DFT results

| formula | space group | method | density of states within about 0.4 eV of the Fermi energy [states/eV per atom] |
|---|---|---|---|
| Mo2Pb3O7 | I4/mmm | LAK | 0.421 |